First-principles data

[r²SCAN+rVV10] free-standing HfO2 slab (parent phase: tetragonal P42/nmc, orientation: (110), cation layers: 2), orientation given in the axes of a 3.6 × 3.6 × 5.2 Å cell, both faces clean, constrained to its original symmetry (remark: not checked against measurements; keeps its phase only while its symmetry is held): surface stress along the cell's 5.04 Å edge (positive if tensile) = 3.98 N/m, surface stress perpendicular to the cell's 5.04 Å edge (positive if tensile) = 0.61 N/m, magnitude of the shear surface stress along the cell's 5.04 Å edge = 0.00 N/m